We ran r2SCAN-L on C15 Co₂Ta [Fd3̄m] and found that its lattice constant a is 6.728 Å. When it is measured, a = 6.72 Å (MgCu2 type (C15)).